We ran rev-vdW-DF2 on Ga substitutional at the W site of freestanding single-layer 2H-WSe2 (remark: such values missed their lab check) and found that its (+/0) charge transition level above the VBM is -0.05 eV, its (+/0) charge transition level below the CBM is 1.65 eV, its (+1/0) charge transition level relative to the vacuum level is -5.37 eV, its (0/-) charge transition level above the VBM is 0.85 eV, its (0/-) charge transition level below the CBM is 0.75 eV and its (0/-1) charge transition level relative to the vacuum level is -4.46 eV.
When the gas-phase reaction SiCl(CH3)3 + SiH(OSiH3)3 → Si(CH3)3(Si(OSiH3)3) + HCl (second reactant: a molecular model of a hydride; surface modeled: silica) is calculated with transition-state theory with Eckart tunneling on PW6B95-D3(BJ)//ωB97X-D3(BJ) (remark: not checked against measurements), the log10(k∞/cm³ molecule⁻¹ s⁻¹) at 100 °C is -45.4, the log10(k∞/cm³ molecule⁻¹ s⁻¹) at 200 °C is -38.9, the log10(k∞/cm³ molecule⁻¹ s⁻¹) at 300 °C is -34.6 and the log10(k∞/cm³ molecule⁻¹ s⁻¹) at 400 °C is -31.6.
We ran DFT-HSE06 on the O-site F dopant in low-density a-InGaZnO4 (5.24 g/cc) (Fermi level at the conduction band minimum, against ½F2 and ½O2) (remark: a learned potential made the glass; not checked against measurements) and found that its standard deviation of the defect formation energy across sites (q = +1) is 0.28 eV.
When a Si dangling bond back-bonded to two O atoms and one Si atom near the SiO2/Si0.75Ge0.25(110) interface (Si0.75Ge0.25 strained to Si) (1.4 Å into the amorphous SiO2 from interface 1, total charge 0, reaction: Si• + H2O → Si-OH + H) is calculated with RPBE (remark: one path at one site in one model; the released atom ends up bonded, not free; an end point may not be fully relaxed; more than one step, with one saddle converged; the path dips below its start; not checked against measurements), the energy barrier from the initial state to the transition state is 0.46 eV.